{"formula": "nitrogen incorporated in place of oxygen in an amorphous oxide of In, Ga and Zn in the atomic ratio 3:1:2", "case": "parent site O, CN = 3: Ga (1.80 Å), In (2.07 Å), In (2.24 Å)", "xc": "DFT-r2SCAN", "remark": "a learned potential made the glass; not checked against measurements, and a related check on crystals missed; one site in one model", "transition level above valence band (+1/-1) [eV]": 1.00}
{"formula": "in-plane S divacancy in free-standing puckered monolayer SnS", "xc": "DFT-HSE06", "remark": "an unsure charge correction; a charge is only barely stable; such values missed their lab check", "transition level above valence band (-1/-2) [eV]": 1.75, "transition level below conduction band (-1/-2) [eV]": 0.49, "transition level relative to the vacuum level (-1/-2) [eV]": -3.46}
{"formula": "beta-gallium oxide", "sg": "C2/m", "case": "Ag substitutional on Ga, energetically preferred configuration in each charge state", "xc": "DD-r2SCAN", "remark": "not checked against measurements", "transition level above valence band (+1/0) [eV]": 1.52, "pressure coefficient of the transition level's height above the valence band (+1/0) [meV/GPa]": 14, "pressure coefficient of the transition level's depth below the conduction band (+1/0) [meV/GPa]": 31}
{"formula": "Zn-for-Sn substitution in a freestanding monolayer of SnO", "xc": "dielectric-dependent range-separated hybrid r2SCAN", "remark": "such values missed their lab check", "transition level above valence band (0/-1) [eV]": 4.14, "transition level below conduction band (0/-1) [eV]": 1.48, "transition level relative to the vacuum level (0/-1) [eV]": -2.91}